DFT results

Q: What does r2SCAN-D4/SMD//B3LYP-D4 give for the aqueous oxidation of the Ge-H bond of GeH(GeH3)2-H (a cluster model of germanium) by H2O2 with NH3 (1 mol dm⁻³ preassociated etchant, 3 further water molecules treated explicitly, oxidation in one elementary step) (remark: this method missed its lab check)?
A: The Gibbs energy of the reactant complex relative to the separated reactants (25 °C) is 24.0 kJ/mol, the Gibbs energy of the transition state relative to the separated reactants (Ge-O forms, H-O forms, Ge-H breaks, O-O breaks and H transfer, 25 °C) is 91.6 kJ/mol and the Gibbs energy of the product complex relative to the separated reactants (25 °C) is -329.6 kJ/mol.

Q: What does LC-ωPBE-D3(BJ)/SMD//B3LYP-D4 give for the aqueous cleavage of the Si-N bond of Si(NH2)3-NH2 (a cluster model of silicon nitride) by water (helped by HF) (3 further explicit waters, etchant at 1 mol/L, associative path) (remark: this method missed its lab check)?
A: The Gibbs energy of the reactant complex relative to the separated reactants (25 °C) is -3.1 kJ/mol, the Gibbs energy of the first transition state relative to the separated reactants (Si-O forms, 25 °C) is 20.2 kJ/mol, the Gibbs energy of the first intermediate relative to the separated reactants (adduct, 25 °C) is -12.9 kJ/mol, the Gibbs energy of the second intermediate relative to the separated reactants (adduct, 25 °C) is -9.8 kJ/mol, the Gibbs energy of the second transition state relative to the separated reactants (2 H transfers, 25 °C) is 0.7 kJ/mol and the Gibbs energy of the third intermediate relative to the separated reactants (adduct, 25 °C) is -11.6 kJ/mol.